DFT results

the gas-phase dissociative electron attachment e⁻ + BHBr → BBr⁻ + H; ωB97M-V//ωB97X-D3(BJ) (remark: not checked against measurements); thermochemical threshold energy at 0 K: 2.55 eV
gas-phase dissociative electron attachment e⁻ + Ir(NMe2)3 → Ir(NMe2)2 + NMe2⁻; r2SCAN-D4//ωB97X-D3(BJ) (remark: not checked against measurements); thermochemical threshold energy at 0 K: 2.50 eV
gas-phase dissociative ionization e⁻ + Si(SiMe3)Cl3 → Si(SiMe3)Cl2 + Cl⁺ + 2 e⁻; B2GP-PLYP-D3(BJ)//ωB97X-D3(BJ) (remark: not checked against measurements); thermochemical threshold energy at 0 K: 17.44 eV
gas-phase dissociative ionization e⁻ + GeMeI3 → GeMeI2 + I⁺ + 2 e⁻; ωB97M-V//ωB97X-D3(BJ) (remark: not checked against measurements); thermochemical threshold energy at 0 K: 12.84 eV
gas-phase dissociative ionization e⁻ + Htfac → tfac⁺ (rearranged) + H + 2 e⁻, parent molecule: trifluoroacetylacetone (enol), tfac: the neutral radical of the trifluoroacetylacetonato ligand; PBE0-D3(BJ)//ωB97X-D3(BJ); thermochemical threshold energy at 0 K: 12.92 eV
the gas-phase dissociative ionization e⁻ + Rh(NH3) → Rh + NH3⁺ + 2 e⁻; B2GP-PLYP-D3(BJ)//ωB97X-D3(BJ) (remark: not checked against measurements; a ground state's spin is unsure; an atom's spin-orbit lowering may be too small); thermochemical threshold energy at 0 K: 10.93 eV
S⁻ + Ba channel in DEA to gaseous BaS; PBE0-D3(BJ)//ωB97X-D3(BJ) (remark: not checked against measurements); thermochemical threshold energy at 0 K: 2.55 eV
gas-phase dissociative ionization e⁻ + ZrCl4(NCMe) → ZrCl4 + MeCN⁺ + 2 e⁻, NCMe: acetonitrile; r2SCAN-D4//ωB97X-D3(BJ) (remark: not checked against measurements); thermochemical threshold energy at 0 K: 12.38 eV
gas-phase dissociative electron attachment e⁻ + LaMeCl2 → LaCl2⁻ + CH3; r2SCAN-D4//ωB97X-D3(BJ) (remark: not checked against measurements); thermochemical threshold energy at 0 K: 1.37 eV
gas-phase dissociative electron attachment e⁻ + SiF3(Me-amd) → SiF2(Me-amd) + F⁻, Me-amd: N,N'-dimethylacetamidinato; PBE0-D3(BJ)//ωB97X-D3(BJ) (remark: not checked against measurements); thermochemical threshold energy at 0 K: 3.44 eV
the gas-phase dissociative electron attachment e⁻ + VO(NH2)3 → V(NH2)3⁻ + O; PBE0-D3(BJ)//ωB97X-D3(BJ) (remark: not checked against measurements); thermochemical threshold energy at 0 K: 5.55 eV
gas-phase dissociative ionization e⁻ + MoOCl(OtBu) → MoO(OtBu) + Cl⁺ + 2 e⁻; PBE0-D3(BJ)//ωB97X-D3(BJ) (remark: not checked against measurements); thermochemical threshold energy at 0 K: 17.29 eV
H⁻ production by DEA to gas-phase MoO₂H₂ with MoO₂H as the neutral fragment; PBE0-D3(BJ)//ωB97X-D3(BJ) (remark: not checked against measurements); thermochemical threshold energy at 0 K: 2.31 eV
CCl₂Br⁺ + Br + 2e⁻ channel in electron ionization of gaseous CCl₂Br₂; ωB97M-V//ωB97X-D3(BJ); thermochemical threshold energy at 0 K: 10.11 eV
H⁻ production by DEA to gas-phase S(O)H with SO as the neutral fragment; ωB97M-V//ωB97X-D3(BJ) (remark: not checked against measurements); thermochemical threshold energy at 0 K: 1.74 eV
gas-phase ion-pair formation e⁻ + InCl2(Me-amd) → InCl(Me-amd)⁺ + Cl⁻ + e⁻, Me-amd: N,N'-dimethylacetamidinato; r2SCAN-D4//ωB97X-D3(BJ) (remark: not checked against measurements); thermochemical threshold energy at 0 K: 6.89 eV
gas-phase dissociative ionization e⁻ + NHMe → CH3 + NH⁺ + 2 e⁻, parent molecule: methylaminyl radical; PBE0-D3(BJ)//ωB97X-D3(BJ) (remark: not checked against measurements; a ground state's spin is unsure); thermochemical threshold energy at 0 K: 17.06 eV
gas-phase dissociative ionization e⁻ + TeMe2 → TeMe⁺ + CH3 + 2 e⁻; r2SCAN-D4//ωB97X-D3(BJ) (remark: not checked against measurements); thermochemical threshold energy at 0 K: 10.33 eV
dissociative electron ionisation of an isolated MoFCl₃ molecule giving neutral MoCl₃, F⁺ and 2 outgoing electrons; ωB97M-V//ωB97X-D3(BJ) (remark: not checked against measurements); thermochemical threshold energy at 0 K: 22.00 eV
the gas-phase ion-pair formation e⁻ + WClBr3 → WBr3⁺ + Cl⁻ + e⁻; r2SCAN-D4//ωB97X-D3(BJ) (remark: not checked against measurements; a ground state's spin is unsure); thermochemical threshold energy at 0 K: 8.30 eV
gas-phase ion-pair formation e⁻ + MoOCl(OtBu) → MoO(OtBu)⁺ + Cl⁻ + e⁻; B2GP-PLYP-D3(BJ)//ωB97X-D3(BJ) (remark: not checked against measurements); thermochemical threshold energy at 0 K: 8.20 eV
gas-phase dissociative electron attachment e⁻ + LaMe3 → LaMe2 + CH3⁻; r2SCAN-D4//ωB97X-D3(BJ) (remark: not checked against measurements); thermochemical threshold energy at 0 K: 2.63 eV
gas-phase dissociative electron attachment e⁻ + nPrCOOH → CH3CH2CHC(O)OH + H⁻, parent molecule: butyric acid; r2SCAN-D4//ωB97X-D3(BJ) (remark: not checked against measurements); thermochemical threshold energy at 0 K: 3.03 eV
gas-phase ion-pair dissociation e⁻ + ReI₅ → ReI₄⁺ + I⁻ + e⁻; r2SCAN-D4//ωB97X-D3(BJ) (remark: not checked against measurements); thermochemical threshold energy at 0 K: 5.65 eV
gas-phase dissociative ionization e⁻ + SiCl2(OSiMe3) → SiCl2 + OSiMe3⁺ (rearranged) + 2 e⁻; ωB97M-V//ωB97X-D3(BJ) (remark: not checked against measurements); thermochemical threshold energy at 0 K: 9.66 eV
the gas-phase dissociative ionization e⁻ + IrCp(cod) → Ir(cod) + Cp⁺ + 2 e⁻, cod: 1,5-cyclooctadiene; ωB97M-V//ωB97X-D3(BJ) (remark: not checked against measurements); thermochemical threshold energy at 0 K: 13.38 eV
the gas-phase ion-pair formation e⁻ + FeF(CO)2 → Fe(CO)2⁺ + F⁻ + e⁻; PBE0-D3(BJ)//ωB97X-D3(BJ) (remark: not checked against measurements; a ground state's spin is unsure); thermochemical threshold energy at 0 K: 8.20 eV
the gas-phase dissociative electron attachment e⁻ + GeOF2 → GeF2 + O⁻; r2SCAN-D4//ωB97X-D3(BJ) (remark: not checked against measurements); thermochemical threshold energy at 0 K: 1.57 eV
the gas-phase dissociative electron attachment e⁻ + Mo(C4H6)(CO) → Mo(C4H6)⁻ + CO, ligand: butadiene; r2SCAN-D4//ωB97X-D3(BJ) (remark: not checked against measurements; a ground state's spin is unsure); thermochemical threshold energy at 0 K: 1.63 eV
gas-phase dissociative ionization e⁻ + Mo(NtBu)H2 → MoH2 + NtBu⁺ (rearranged) + 2 e⁻; B2GP-PLYP-D3(BJ)//ωB97X-D3(BJ) (remark: not checked against measurements); thermochemical threshold energy at 0 K: 10.80 eV
ionizing electron–Y(NH₂)₃ collision in the gas phase that yields the Y(NH₂)₂ cation, a neutral NH₂ fragment and 2 free electrons; PBE0-D3(BJ)//ωB97X-D3(BJ) (remark: not checked against measurements); thermochemical threshold energy at 0 K: 9.49 eV
gas-phase dissociative ionization e⁻ + BH2(NHtBu) → BH2⁺ + NHtBu + 2 e⁻; CCSD(T)//ωB97X-D3(BJ) (remark: not checked against measurements); thermochemical threshold energy at 0 K: 14.05 eV